Calculated properties

Task: estimate the r²SCAN+rVV10 result for an isolated Cl adatom on the clean p(2×2) buckled-dimer Si(100) surface (remark: not checked against measurements).
Answer: E_ads (vs. isolated atom, negative = bound) -4.054 eV

Task: estimate the B3LYP-D4/C-PCM with 12 explicit outer waters result for aqueous-phase [Ba(C2O4)(H2O)8] (tricapped trigonal prismatic, singlet, ligand bound by 1 carboxyl O; ligand, in any protonation state: oxalate).
Answer: mean barium–carboxyl oxygen bond length 2.846 Å, average Ba–O distance to the coordinated water molecules 2.895 Å, hydrogen-bond number NHB (donor: solute, acceptor: outer waters) 12 and H-bond count with outer waters (solute as acceptor) 9

Q: What does B3LYP-D4/C-PCM give for the first transition state in the aqueous cleavage of the Si-O bond of Si(OH)3-OPO(OH)2 (a cluster model of phosphosilicate glass) by OH⁻ with N(CH3)4⁺ (3 further explicit waters, etchant at 1 mol/L, its parts already together, associative path; at this point: Si-O forms and H transfer)?
A: The Si–O distance to the leaving group is 1.706 Å, the imaginary frequency (absolute value) is 680 cm-1, the Si-O distance (forming bond) is 1.865 Å and the entering group–reaction centre–leaving group angle is 90 deg.

Task: estimate the DD-PBE0 result for the F_O defect in a-Ga-Zn-O (Ga/Zn = 1/5) (oxygen site, original nearest neighbors: Ga 1.82 Å, Zn 1.96 Å, Zn 2.02 Å, Zn 2.38 Å) (remark: a learned potential made the glass; not checked against measurements; one site in one model).
Answer: Fermi level, counted upwards from the conduction band minimum, at which the ion takes two electrons and parts into a neutral O vacancy and a distant ion (charge +1) -0.30 eV

Q: What does r²SCAN give for an O vacancy near the interface of orthorhombic Hf0.5Zr0.5O2(100) on amorphous Al2O3 (0.1 Å into the orthorhombic Hf0.5Zr0.5O2 from interface 2, total charge +1, reaction: H in the O vacancy → the vacancy + H on a nearby anion) (remark: one path at one site in one model; the products have a lower arrangement; not checked against measurements)?
A: The reverse activation energy is 0.39 eV.

Q: What does GGA-PBEsol give for the band of the scissor of BH2 bonded to two Ge (one mode per cell) at the reacting site after the step B2H6(g) → BH3* + BH3(g) (at the two atoms of one dimer (bare Ge and bare Ge)) on otherwise H-covered Ge(001)-2×1 (2.6 nm² cell) (remark: not checked against measurements; the product may have lower forms)?
A: The out-of-plane IR intensity per cell is 18 km/mol.

Task: estimate the PBEsol on HSE06 geometries result for La on Hf's site next to Ta on Hf's site in HfO2 (Pca21) (charge -3, spin 1/2, about C1 symmetry) (remark: the electron may be partly the host's own).
Answer: spin population summed over all Hf atoms 0.23 electrons, spin population summed over all La atoms 0.00 electrons, spin population summed over all O atoms 0.30 electrons and spin population summed over all Ta atoms 0.47 electrons

Q: What does rev-vdW-DF2 give for Ir_2 cluster on the clean m-WO3(001) surface (no chemical reaction with the support) (remark: the same calculation in r2SCAN+rVV10 missed its lab check; an atom lies within the surface)?
A: The energy of the heaped or upright form relative to the flat-lying form is 0.53 eV.

Q: What does PBEsol on r²SCAN+rVV10 geometries give for a ferroelectric o-phase (Pca21) Hf0.5Zr0.5O2 (001) layer between two grounded B-terminated TiB2 (0001) contacts (single-domain ordered-alloy film of 8 cation layers, abrupt interfaces, AlB2-type TiB2 coherently strained to the film, cubic fluorite as the polarization reference) (remark: not checked against measurements)?
A: The out-of-plane electric field Ez inside the film (negative if antiparallel to P) is 5.5 MV/cm.

Q: What does HSE give for Ga on Mg's site next to a vacancy of Mg in MgO (Fm-3m) (charge +1, spin 1, about C2v symmetry, nucleus: O with 5 Mg at 2.14 to 2.23 Å, with the most spin, mean of 2 alike)?
A: The isotropic hyperfine interaction with the oxygen-17 nucleus is -23.0 MHz, the ¹⁷O anisotropic HFCC A_aniso (A∥ = A_iso + 2A_aniso) is -59.1 MHz, the ¹⁷O quadrupole coupling constant is -14.9 MHz, the quadrupolar asymmetry parameter ηQ is 0.00, the site spin magnetisation (Voronoi-cell integration) is 0.799 electrons and the s-orbital spin population in the atom's PAW sphere is 0.012 electrons.

Q: What does ωB97M-V//r²SCAN+rVV10 give for the ligand transfer F* + HCOOH → HCOO* + HF, which hands HCOO to a top Hf atom (originally bonded to 6 F) on HfF4(100) (1.52 nm² cell) (remark: r2SCAN+rVV10 missed its lab check on barriers)?
A: The E(TS) − E(adsorbed state) is 1.26 eV, the ΔETS (relative to the separated reactants) is -0.47 eV and the reverse barrier from the adsorbed products is 0.68 eV.

Q: What does HSE06 ΔSCF on r²SCAN+rVV10 geometries give for a C atom (in C5H7O2; bonded to H and 2 C) of reacted acetylacetone (enol) (split into C5H7O2 (on Zn) and H (on O)) on clean (10-10) surface of wurtzite ZnO (coverage 0.75 × 10¹⁴ cm⁻²) (remark: other products may be lower)?
A: The C 1s core ionization energy (relative to the vacuum level of the surface with no adsorbate, calibrated using one experimental peak) is 289.45 eV.

Q: What does transition-state theory on r²SCAN+rVV10 give for the etch step (*O)3SiF + FNO(g) → (*O)2SiF2 + *ONO (FNO breaking the Si-O back bond) on a-SiO2 with 4.1 F atoms/nm² (at the Si atom initially bonded to one F (1.56 Å) and three O (1.61, 1.62, 1.64 Å), 1.64 Å bond cleaved, 1.45 nm² surface cell) (remark: this method missed its lab check on barriers; a lower path may exist; one patch of a glass that a learned potential made; one site of one small amorphous model; the surface is metastable, as it has a lower form)?
A: The log10 of the forward rate per vacant site (s⁻¹) from the gas at a reactant partial pressure of 1 Torr and 25 °C is -4.7, the log10 of the forward rate per vacant site (s⁻¹) from the gas at a reactant partial pressure of 1 Torr and 250 °C is -2.2, the log10 of the forward rate per vacant site (s⁻¹) from the gas at a reactant partial pressure of 1 Torr and 600 °C is -0.6, the common logarithm of the rate coefficient in s⁻¹ for crossing the barrier from the adsorbed state at 25 °C is -0.2, the common logarithm of the rate coefficient in s⁻¹ for crossing the barrier from the adsorbed state at 250 °C is 5.2 and the common logarithm of the rate coefficient in s⁻¹ for crossing the barrier from the adsorbed state at 600 °C is 8.0.

Task: estimate the DD-r²SCAN result for Al_Sn-Sb_Sn in rutile tin dioxide (P4_2/mnm) (ground-state configuration in each charge state) (remark: not checked against measurements).
Answer: lowest principal value of the force dipole tensor at defect charge q = 0 (positive when it dilates the crystal) -19.8 eV, median of the three elastic dipole tensor eigenvalues for the defect with charge 0 (positive when the crystal tends to expand) -15.5 eV and P1 in the 0 charge state (elastic dipole principal values ordered P1 ≥ P2 ≥ P3, positive for dilatation of the crystal) -11.5 eV

Q: What does HSE give for extra O atom at an interstitial site near the amorphous HfO2/amorphous Al2O3 interface (depth of 0.9 Å in amorphous Al2O3 from interface 2, 2 O neighbor(s) in charge state +2, 2 Al and 2 Hf neighbor(s) in charge state -2) (remark: one site in one model; a metastable level; the glass itself may hold the carrier; the defect moves or rebonds away from this site; not converged with the cell's size; its depth differs with its charge; this method missed its lab check; includes rebonding)?
A: The Franck–Condon (vertical) transition level from charge +1 to 0, above Ev of a-HfO2 is 2.87 eV, the structural relaxation energy after vertical charging, q = +1 to q = 0 is 2.42 eV and the configuration coordinate displacement ΔQ for the +1/0 transition is 29.9 amu^½ Å.

Task: estimate the r²SCAN result for Pt migration by the interstitial mechanism in TiSi (Pnma) (axes b < c < a).
Answer: q_Bader(Pt) at the transition state -1.88 e, local magnetic moment on Pt in the transition state 0 Bohr magnetons, saddle-point relaxation volume 27.3 Å³, d_min(Pt-Si) at the TS 2.22 Å and d_min(Pt-Ti) at the TS 2.23 Å